First-principles data

crystal	space group	system	theory	remark	result
AlGaNP	P3m1	-1.5% uniaxial strain parallel to [11-20]	HSE	-	mean atomic volume 15.1 Å3/atom
CdPb3Se4Sn2Te2	C2	-	PET-OMat-S (machine-learned potential)	doubtful: the cell and its end members may not have kept one structure	Pb2SnSe2Te–Cd2SnSe2Te mixing energy (Immm endmembers as reference) 4.446 meV per atom